Simulation summary

formula; space group; case; method; remark; E_form [eV]
Ga5NP2As2; Imm2; neutral missing Ga atom (next to 1 As and 3 P), 30-atom cell, μi = μi(pure element); DFT (LDA); doubtful: it includes the strain energy of another functional's geometry; 3.2
AlTiN2; I-42d; neutral missing Al atom, 32-atom cell, μi = μi(pure element); PET-MAD-S 1.6 (machine-learned potential); -; 1.5
VRuFePt; Pmmm; neutral V vacancy, 32-atom cell, from the pure elements; r²SCAN+rVV10; doubtful: it includes the strain energy of another functional's geometry; 3.1
HgAcO6I; P312; neutral interstitial Ac, 27-atom cell, μi = μi(pure element); DFT-r2SCAN; -; -2.5
Nb5S2; I4/mmm; neutral O interstitial, 35-atom cell, Nb-rich; BEEF-vdW; doubtful: it includes the strain energy of another functional's geometry; -2.6
Pd3Ir; I4/mmm; neutral O in an interstitial position, supercell of 32 atoms, under iridium-rich conditions; DFT-HSE06; doubtful: it includes the strain energy of another functional's geometry; 1.3
Ni4La2P3; I-4m2; neutral missing La atom, 36-atom cell, μi = μi(pure element); DFT-HSE06; doubtful: it includes the strain energy of another functional's geometry; 5.0
Pd7ScAs2; I4/mmm; neutral missing As atom, 30-atom cell, μi = μi(pure element); DFT-r2SCAN; -; 1.8